Computed values

| compound | space group | case | functional | result | expt. |
|---|---|---|---|---|---|
| Sn3Ge4SeTe6 | Cm | - | PET-MAD-S 1.6 (machine-learned potential) | E<sub>form</sub> -0.15 eV atom⁻¹ | - |
| body-centered cubic W | - | - | LDA | density of states within about 0.2 eV of the Fermi energy 0.479 states/eV per atom; ⟨v<sub>F</sub>⟩ 8.294 10⁵ m/s | - |
| monoclinic AlGa2InSb4 | Pm | -1.6% equibiaxial strain in (001) | PET-OMAD-S (machine-learned potential) | average volume per atom 29.5 A^3/atom | - |
| InGa3Se4 | P3m1 | - | HSE06@PBE | calculated VBM–CBM gap 1.31 eV | - |
| rhombohedral HfTaC<sub>2</sub> | R-3m, #166 | +1.6% uniaxial strain along [1-100] | PBE | lattice constant c 15.76 angstrom; mass density 13.36 g/cm³; ⟨d<sub>NN</sub>⟩ 2.265 angstrom; shortest Hf nearest-neighbour distance 2.307 angstrom; maximum first-shell Hf–neighbour separation r<sub>max</sub> 2.323 angstrom; mean strain normal to the load axis -0.338 % | unstrained Ta0.5Hf0.5C (alloy, rock salt, Fm-3m): density = 13.6 g/cm³ (X-ray diffraction) |
| InS | - | 2D form, +1.5% biaxial strain in its plane | revPBE+D3(BJ) | E(ε) − E(0) 3.352 meV per atom; average in-plane stress σ<sub>2D</sub> (+ tensile, − compressive) 1.074 N/m | - |
| tetragonal YErV<sub>2</sub>O<sub>8</sub> | I-4, #82 | +3% biaxial strain in the (001) plane | PBEsol | average volume per atom 11.9 A^3/atom | - |
| cubic MgZn<sub>4</sub>O<sub>8</sub> | F-43m, #216 | - | MACE-MPA-0 (machine-learned potential) | lowest zone-centre optic mode frequency (negative when imaginary) 65.30 cm⁻¹ | - |